Simulation summary

Formula, Symmetry, Functional, Formation energy [eV/atom]
orthorhombic Hf₂CoLaN₄, "Cmcm, No. 63", r²SCAN, -1.51